compound & space group & case & method & remark & result \\
\hline
Ru4Co(10-11) & R-3m & 9.1 Å thick film & PET-OMat-S (machine-learned potential) & - & specific surface energy 2.68 J/m2 \\
SrAu2In & R-3m & Zn substitutional on In (Zn_{In}), on 1 of 8 sublattice sites & r²SCAN+SOC & - & D(E) averaged from about 0.4 eV below to about 0.4 eV above EF 0.435 states/eV per atom \\
Th2Pd2In & P4/mbm & - & BEEF-vdW & - & D(E) averaged from about 0.2 eV below to about 0.2 eV above EF 0.788 states/eV per atom \\
Mo5Ag & C2/m & - & r²SCAN+SOC & - & volume 15.9 Å³/atom \\
Cu2Al3 & P-3m1 & Co substituting for Cu, 1 in 12 & DFT (LDA) & doubtful: it includes the strain energy of another functional's geometry & substitution energy -1.72 eV \\
zirconium disulphide (ZrS2) & - & Se substitutional on S (Se_{S}) in a sheet, dopant: Se, 5.56% & DFT (LDA) & - & electron affinity 5.43 eV \\
RuCo2Ni2Al5 & Amm2 & - & DFT-HSE06 & - & total magnetic moment per atom 0.19 μB/atom \\
Mg5Rh4Ga2 & P-1 & neutral Rh-site vacancy (V_{Rh}) (11-fold site), 33-atom supercell, referenced to the pure elements & r²SCAN+D3(BJ) & - & formation energy 2.05 eV \\
MgZn2O3 & Pmn21 & neutral Mg vacancy, 48-atom cell & DFT-PBEsol & doubtful: the moment doesn't fit the electron count, so bands are partly filled on this k-mesh & total magnetic moment per cell 1.8 μB; largest on-site spin moment 0.237 μB \\
Mg4NiAu2(10-10) & R-3m & 3.9 Å thick film & HSEsol & - & D(E) averaged from about 0.2 eV below to about 0.2 eV above EF 0.343 states/eV per atom \\
SiGe & P4122 & neutral Ge vacancy, 64-atom cell, Si-rich & DFT-r2SCAN & - & formation energy 3.50 eV \\
Mn2PtCu & F222 & - & DFT-HSE06 & not the ground state & volume 15.0 Å³/atom \\
diindium selenide (In2Se) & Cmcm & (001) surface, 9.0 Å thick film & SOGGA & - & electron work function 3.93 eV \\
Hf3ZrC2Sn2 & P3m1 & neutral Zr-on-Hf antisite defect (Zr_{Hf}) (site 2 of 3), 32-atom simulation cell & DFT-PBEsol & - & D(E) averaged from about 0.4 eV below to about 0.4 eV above EF 0.359 states/eV per atom \\
La2Pd2O5 & P4_2/m & Au substitutional on Pd (Au_{Pd}), on 1 of 8 sublattice sites & DFT-HSE06 & - & computed largest spacing between adjacent energy levels near the Fermi level 1.772 eV; computed HOMO-LUMO gap 1.772 eV; total magnetic moment per cell 1 μB; largest on-site spin moment 0.470 μB \\
Mg2Zn6S5Se3 & P3m1 & Li substitutional on Zn (Li_{Zn}) (site 3 of 6), on 1 of 18 sublattice sites & SevenNet-0 (machine-learned potential) & - & substitution energy -0.38 eV \\